First-principles data

| compound | space group | system | functional | remark | emission width at 0 K (electron capture at charge +3) [eV] |
|---|---|---|---|---|---|
| monoclinic HfO2 | P21/c | interstitial Ni, net spin 1 μB at charge +3 and 0 μB at charge +2 | HISS | such values missed their lab check | 0.52 |